Computed values

the gas-phase reaction GeH3(OtBu) → GeH2 + tBuOH was studied in transition-state theory on r2SCAN-D4//PBE0-D3(BJ) (remark: not checked against measurements), where its log10 of the first-order rate coefficient at the high-pressure limit, in s⁻¹, at 200 °C equals -10.4, its log10 of the first-order rate coefficient at the high-pressure limit, in s⁻¹, at 300 °C equals -6.2 and its log10 of the first-order rate coefficient at the high-pressure limit, in s⁻¹, at 400 °C equals -3.3.
the gas-phase reaction ReO3(OiPr) → ReO3(OH) + propene was studied in transition-state theory on CCSD(T)//PBE0-D3(BJ) (remark: not checked against measurements), where its log10 of the first-order rate coefficient at the high-pressure limit, in s⁻¹, at 200 °C equals -7.4, its log10 of the first-order rate coefficient at the high-pressure limit, in s⁻¹, at 300 °C equals -3.6 and its log10 of the first-order rate coefficient at the high-pressure limit, in s⁻¹, at 400 °C equals -1.0.
the gas-phase reaction Pt(MeCp)HMe2 → Pt(MeCp)Me + CH4 was studied in transition-state theory on CCSD(T)//PBE0-D3(BJ) (remark: not checked against measurements; the saddle lies below the separated products; a ground state's spin is unsure), where its log10 of the first-order rate coefficient at the high-pressure limit, in s⁻¹, at 200 °C equals 5.1, its log10 of the first-order rate coefficient at the high-pressure limit, in s⁻¹, at 300 °C equals 6.6 and its log10 of the first-order rate coefficient at the high-pressure limit, in s⁻¹, at 400 °C equals 7.6.
the gas-phase reaction GeCl3(NEtMe) → GeHCl3 + MeN=CHMe was studied in transition-state theory on CCSD(T)//PBE0-D3(BJ) (remark: not checked against measurements), where its log10 of the first-order rate coefficient at the high-pressure limit, in s⁻¹, at 200 °C equals -18.3, its log10 of the first-order rate coefficient at the high-pressure limit, in s⁻¹, at 300 °C equals -12.8 and its log10 of the first-order rate coefficient at the high-pressure limit, in s⁻¹, at 400 °C equals -8.9.
Within transition-state theory on ωB97M(2)//PBE0-D3(BJ), the gas-phase reaction Ge(OiPr)4 → GeH(OiPr)3 + Me2CO (remark: not checked against measurements) is found to have a log10 of the first-order rate coefficient at the high-pressure limit, in s⁻¹, at 200 °C of -14.2, a log10 of the first-order rate coefficient at the high-pressure limit, in s⁻¹, at 300 °C of -9.4 and a log10 of the first-order rate coefficient at the high-pressure limit, in s⁻¹, at 400 °C of -6.0.
Within transition-state theory on r2SCAN-D4//PBE0-D3(BJ), the gas-phase reaction Sb(NEtMe)3 → SbH(NEtMe)2 + MeN=CHMe (remark: not checked against measurements) is found to have a log10 of the first-order rate coefficient at the high-pressure limit, in s⁻¹, at 200 °C of -11.0, a log10 of the first-order rate coefficient at the high-pressure limit, in s⁻¹, at 300 °C of -6.8 and a log10 of the first-order rate coefficient at the high-pressure limit, in s⁻¹, at 400 °C of -3.7.
Within transition-state theory on r2SCAN-D4//PBE0-D3(BJ), the gas-phase reaction TiCp(NMe2)3 → TiCpH(NMe2)2 + MeN=CH2 (remark: not checked against measurements) is found to have a log10 of the first-order rate coefficient at the high-pressure limit, in s⁻¹, at 200 °C of -10.9, a log10 of the first-order rate coefficient at the high-pressure limit, in s⁻¹, at 300 °C of -6.9 and a log10 of the first-order rate coefficient at the high-pressure limit, in s⁻¹, at 400 °C of -4.0.
Within transition-state theory on ωB97M-V//PBE0-D3(BJ), the gas-phase reaction ZnH(OiPr) → Zn + iPrOH (remark: not checked against measurements) is found to have a log10 of the first-order rate coefficient at the high-pressure limit, in s⁻¹, at 200 °C of -16.3, a log10 of the first-order rate coefficient at the high-pressure limit, in s⁻¹, at 300 °C of -11.0 and a log10 of the first-order rate coefficient at the high-pressure limit, in s⁻¹, at 400 °C of -7.2.